First-principles data

1. orthorhombic MgH2OCl2(001) (No. 62), 5.6 Å thin film: PBEsol+D3(BJ) electron affinity 1.34 eV
2. orthorhombic Au2Ag3 (No. 71): r2SCAN lattice constant a 2.906 Å, lattice constant b 4.123 Å, lattice constant c 14.52 Å, density 13.70 g/cm³, mean distance to the nearest neighbour 2.895 Å, shortest distance between two atoms 2.893 Å